Computed values

[HSE06 on r2SCAN geometries] amorphous InGaZnO4 of low density (5.24 g/cm³), O atom (neighbours Ga at 1.91 Å (which has 4 O), Zn at 2.04 Å (4 O), In at 2.19 Å (6 O), In at 2.34 Å (4 O); 2.81 Å from the defect) at an O vacancy (charge +1; the missing O was bonded to 1 In, 1 Ga and 2 Zn; nearest metals In at 1.9 Å, Zn at 2.3 Å, Zn at 2.4 Å, Ga at 2.7 Å and Zn at 3.6 Å) (remark: not checked against measurements; a learned potential made the glass; this form is never the stable one in HSE06): contact hyperfine parameter for O-17 = -109 MHz, smallest-magnitude ¹⁷O A-tensor principal component = -100 MHz, intermediate-magnitude ¹⁷O A-tensor principal component = -100 MHz, ¹⁷O hyperfine principal value (largest in magnitude) = -127 MHz
[r2SCAN meta-GGA] amorphous In-Zn-O with In:Zn = 1:3, O atom (neighbours Zn at 1.91 Å (which has 3 O), Zn at 1.97 Å (4 O), Zn at 1.99 Å (4 O), In at 2.42 Å (6 O); 2.49 Å from the defect) at an O vacancy holding two H (charge +1; as two H on metals; the missing O was bonded to 2 In and 2 Zn; nearest metals Zn at 1.8 Å, Zn at 2.4 Å, In at 2.5 Å, In at 2.6 Å and Zn at 2.7 Å) (remark: a learned potential made the glass; the structure isn't a minimum in HSE06; this form is never the stable one in HSE06): contact hyperfine parameter for O-17 = -27.0 MHz, smallest-magnitude ¹⁷O A-tensor principal component = -2.6 MHz, intermediate-magnitude ¹⁷O A-tensor principal component = -2.8 MHz, ¹⁷O hyperfine principal value (largest in magnitude) = -75.7 MHz